{"compound": "MoF6 precursor or reactant on an unpassivated monoclinic HfO2(001) surface", "system": "coverage 0.95 per nm², reacted: split into MoF4 (on Hf and O) and 2 × F (on Hf), 2 Mo-F bonds opened", "method": "RPBE-D3//r2SCAN+rVV10", "remark": "not checked against measurements; the surface is metastable, as it has a lower form; other products may be lower", "reactive adsorption energy relative to the gas-phase molecule (negative = exothermic) [eV]": -4.16}
{"compound": "trisilylamine adsorbed on chlorinated rutile TiO2(110), with 2.6 terminal Cl and 2.6 bridging Cl per nm²", "system": "coverage 0.87 per nm², reacted: split into Si2NH7 (unbound) and SiH2Cl (with Cl from the surface, on O), 1 Si-N and 1 Si-H bonds opened and 1 N-H bond formed", "method": "rev-vdW-DF2//r2SCAN+rVV10", "remark": "not checked against measurements; electrons probably enter the slab's conduction band, so it's sensitive to the cell and method; depends on the slab's thickness; other products may be lower", "reactive adsorption energy relative to the gas-phase molecule (negative = exothermic) [eV]": -1.90}
{"compound": "InMe3 adsorbed on fluorinated α-Al2O3(0001), with 5.1 terminal F and 5.1 bridging F per nm²", "system": "coverage 0.73 per nm², reacted: split into InC2H6 (on F) and CH3 (on Al), 1 In-C bond opened", "method": "RPBE-D3//r2SCAN+rVV10", "remark": "not checked against measurements; other products may be lower", "reactive adsorption energy relative to the gas-phase molecule (negative = exothermic) [eV]": -1.78}